First-principles data

amorphous form of InGaZnO4, Ga atom (neighbours O at 1.88, 1.90 and 1.90 Å; H at 1.53 Å; nearest metal Ga at 3.20 Å; 1.53 Å from the defect) at an O vacancy holding one H (charge -1; as H on metal; the missing O was bonded to 1 In, 1 Ga and 1 Zn; nearest metals In at 1.9 Å, Ga at 2.1 Å, Zn at 2.1 Å, Ga at 2.8 Å and Ga at 3.2 Å) by r2SCAN (remark: such values missed their lab check; a learned potential made the glass; it may ionize in a larger cell; metals trap two of the electrons, and in HSE06 such forms are almost never as stable as charge +1) -> quadrupole coupling C_Q of ⁷¹Ga -34.1 MHz, field-gradient asymmetry η 0.24